Q: What does HSE06 give for CdZnGe2As4 [I-4]?
A: The Young modulus is 94 GPa, the shear elastic modulus is 37 GPa, the elastic bulk modulus is 65 GPa and the universal elastic anisotropy index A^U is 0.55.

Q: What does HSE06 give for HgZnSi2P4 [I-4]?
A: The Young modulus is 130.6 GPa, the shear elastic modulus is 52 GPa, the elastic bulk modulus is 89 GPa and the universal elastic anisotropy index A^U is 0.52.

Task: estimate the HSE06 result for Ag2HgSiSe4 [Pmn2_1, orthorhombic].
Answer: Young modulus 42.1 GPa, shear elastic modulus 16 GPa, elastic bulk modulus 48 GPa and universal elastic anisotropy index A^U 0.31